* Ge1 O8 Ti3 in C222: HSE06 computed least direct gap 3.96 eV